Computed values

formula & space group & case & theory & result \\
\hline
Sc2Pt3Cu2 & C2/m & - & r2SCAN & electrons per atom (filled shells, Sc 3d) 1.8; band centre from the Fermi level (filled shells, Sc 3d) -3.03 eV; electrons per atom (filled shells, Pt 5d) 9.1; band centre from the Fermi level (filled shells, Pt 5d) -3.51 eV; electrons per atom (filled shells, Cu 3d) 9.8; band centre from the Fermi level (filled shells, Cu 3d) -2.67 eV \\
Ba3Zn3(TeO6)(PO4)2 & P321 & - & r2SCAN & quadrupole coupling size (Zn) 27.3 MHz; highest NQR line (Zn) 8.16 MHz; field gradient Vzz (P) -1.08 ×10²¹ V/m²; field gradient's asymmetry (P) 0.00; field gradient Vzz (Te) -1.55 ×10²¹ V/m²; field gradient's asymmetry (Te) 0.00 \\
In7Sn & Fm-3m & - & r2SCAN & electrons per atom (filled shells, In 5s) 1.3; band centre from the Fermi level (filled shells, In 5s) -4.43 eV; electrons per atom (filled shells, In 5p) 1.7; band centre from the Fermi level (filled shells, In 5p) -3.71 eV; electrons per atom (filled shells, Sn 5s) 1.6; band centre from the Fermi level (filled shells, Sn 5s) -6.41 eV \\
NbRuCuSn & F-43m & Ru-99 Moessbauer spectrometry & r2SCAN & isomer shift against Ru metal (Ru) -0.27 mm/s; quadrupole coupling (Ru) 0.00 mm/s \\
LiGdNiPb & F-43m & - & r2SCAN & mean Bader charge (Li) 0.84 e; mean Bader charge (Gd) 1.26 e; mean Bader charge (Ni) -0.90 e; mean Bader charge (Pb) -1.19 e \\
ordered Zr0.75Ti0.25S2 & R-3m & - & r²SCAN+rVV10 & electron density of states mass 0.76 m_e; effective density of conduction states at 300 K 1.7e+19 per cm³; distance to the next conduction band 0.06 eV; hole mass 0.83 m_e; hole density of states mass 3.0 m_e; effective density of valence states at 300 K 1.3e+20 per cm³ \\
K2TlVTe4 & I-42m & - & r²SCAN+rVV10 & mean Bader basin volume (K) 22.6 Å³; mean Bader basin volume (Tl) 33.0 Å³; mean Bader basin volume (V) 12.8 Å³; mean Bader basin volume (Te) 47.9 Å³ \\
NdZnTl & P6_3/mmc & - & r2SCAN & states at the Fermi level per eV per atom of its element (Nd 5d) 0.88; states at the Fermi level per eV per atom of its element (Zn 3d) 0.010; states at the Fermi level per eV per atom of its element (Tl 6s) 0.005; states at the Fermi level per eV per atom of its element (Tl 6p) 0.22 \\